CeCo4B4-type YRh4B4 by r²SCAN → room-temperature resistivity 74 μΩ-cm
Zr2ON2 (space group No. 139) by r²SCAN → constant-volume specific heat capacity at 298 K 0.411 J/g·K
CuGaAlO4 (space group No. 91) by r2SCAN and HSE06 → ε_s 10
Mn2CrV3(PO4)6 (space group P1) by r2SCAN+U → single-axis rms displacement u_rms (Mn, 0 K) 0.049 angstrom, single-axis rms displacement u_rms (Cr, 0 K) 0.037 angstrom, single-axis rms displacement u_rms (V, 0 K) 0.038 angstrom, single-axis rms displacement u_rms (P, 0 K) 0.038 angstrom, single-axis rms displacement u_rms (O, 0 K) 0.059 angstrom
Ag2HgSI2 (space group No. 36) by r2SCAN with spin–orbit coupling → intrinsic thermopower at 900 K -753 μV/K
CaO2 (calcium peroxide) (space group No. 15) by r²SCAN → hull distance 0.0 meV per atom, cohesive energy (E_coh) 4.75 eV per atom, D_calc 3.15 g/cc [expt.: CaO2 (I4/mmm): density 3.23 g/cm³]
Ba3SrGe2 (space group Ibam) by r2SCAN with spin–orbit coupling (remark: The undoped crystal's own electrons and holes change the coefficient by 10 μV/K or more up to 10¹⁹ per cm³ at 300 K, up to 10¹⁹ at 600 K and up to 10²⁰ at 900 K, and the second set's often at heavier doping and lower temperature too. Those values, of which some even have their sign reversed, hang on the gap, and on giving electrons and holes the same relaxation time. r2SCAN usually makes a gap too narrow. HSE06 gives these bands a gap of 0.24 eV) → σ/τ at zero doping and T = 300 K 0.18 ×10¹⁸ per Ω m s, σ/τ at zero doping and T = 600 K 1.1 ×10¹⁸ per Ω m s, σ/τ at zero doping and T = 900 K 2.6 ×10¹⁸ per Ω m s
BaInIO6 (space group No. 149), at a temperature of 300 K by r²SCAN → Λ_median of heat-carrying phonons 26 nm, thermal-conductivity-weighted median phonon group velocity 2.2 km/s, median relaxation time of heat-carrying phonons 12 ps
Cu2HfTe3 (space group C2/m), holes by r2SCAN with spin–orbit coupling (remark: The undoped crystal's own electrons and holes change the coefficient by 10 μV/K or more up to 10¹⁹ per cm³ at 300 K, up to 10¹⁹ at 600 K and up to 10²⁰ at 900 K, and the second set's often at heavier doping and lower temperature too. Those values, of which some even have their sign reversed, hang on the gap, and on giving electrons and holes the same relaxation time. r2SCAN usually makes a gap too narrow. HSE06 gives these bands a gap of 0.41 eV) → thermopower at 900 K for a doping level of 1e+18 cm⁻³ -5 μV/K, thermopower at 900 K for a doping level of 1e+19 cm⁻³ 15 μV/K, thermopower at 900 K for a doping level of 1e+20 cm⁻³ 115 μV/K, thermopower at 900 K for a doping level of 1e+21 cm⁻³ 78 μV/K
Sr3CrN3 (space group No. 176) by r2SCAN with spin–orbit coupling (remark: The undoped crystal's own electrons and holes change the coefficient by 10 μV/K or more up to 10²⁰ per cm³ at 300 K, up to 10²¹ at 600 K and up to 10²¹ at 900 K, and the second set's often at heavier doping and lower temperature too. Those values, of which some even have their sign reversed, hang on the overlap, and on giving electrons and holes the same relaxation time. r2SCAN can close a real gap. HSE06 gives these bands no gap) → thermopower of the undoped material at room temperature assuming DOS-proportional scattering -5 μV/K, thermopower of the undoped material at 600 K assuming DOS-proportional scattering -9 μV/K, thermopower of the undoped material at 900 K assuming DOS-proportional scattering -8 μV/K
Yb(OH)2Cl (space group No. 11) by r2SCAN+rVV10 and HSE06 → ε_∞ 3.29, ε_ion 6.87, index of refraction 1.81, birefringence 0.073, electronic zero-frequency reflectivity R(0) 0.084, α_el 7.00 Å³ per formula unit
PbSb2O6 (space group P-31m) by r²SCAN → first-neighbor distance r(Sb–O) 2.00 angstrom, first-neighbor distance r(Pb–O) 2.57 angstrom
BaSe2 (space group C2/c), at 300 K by r2SCAN+rVV10 → 100 × F_cubic/F_harmonic at classical thermal displacements 28, four-phonon percentage of the total scattering rate of heat-carrying phonons 11, percentage of κ_lat carried by phonon coherences 6
Ag2TiTeO6 (space group R3) by r²SCAN → frequency of the strongest IR mode 483 cm-1, infrared intensity I_IR of the strongest IR-active phonon 2222 km/mol, total infrared absorption intensity 8244 km/mol, ω_LO,max 688 cm-1
Cs3Fe2F9 (space group No. 194), at a temperature of 300 K by r2SCAN+U → Λ_median of heat-carrying phonons 6.0 nm, thermal-conductivity-weighted median phonon group velocity 1.6 km/s, median relaxation time of heat-carrying phonons 4.0 ps
inverse perovskite Sr3SnO, holes by r2SCAN with spin–orbit coupling (remark: The undoped crystal's own electrons and holes change the coefficient by 10 μV/K or more up to 10¹⁹ per cm³ at 300 K, up to 10¹⁹ at 600 K and up to 10²⁰ at 900 K, and the second set's often at heavier doping and lower temperature too. Those values hang on the gap, and on giving electrons and holes the same relaxation time. r2SCAN usually makes a gap too narrow. HSE06 gives these bands no gap) → max. power factor/τ (T = 300 K) 2.7 ×10¹⁰ W/(m K² s), max. power factor/τ (T = 600 K) 11 ×10¹⁰ W/(m K² s), max. power factor/τ (T = 900 K) 22 ×10¹⁰ W/(m K² s)